Calculated properties

PdPb4 (Ccce) | EAM (force field) | ω_max(Γ) of the simulation cell: 118.8 cm⁻¹
CoPd (P4/mmm) | DFT (LDA) | cell volume per atom: 12.3 Å^3/atom